At the ωB97X level, germanium incorporated on the arsenic sublattice in Fr₃Cu₃As₂ (R3̄m) (substitution level 1/8) shows a calculated gap between filled and empty levels of 4.955 eV, a net spin moment of the cell of 1 μB and a largest spin moment on one atom of 0.236 μB.
According to GGA-PBEsol, a neutral cadmium monovacancy (site 4 of 4) in Cd₄SnS₄Se (Cm) (30-atom supercell) has a density of states within about 0.4 eV of the Fermi level of 0.158 states/eV per atom.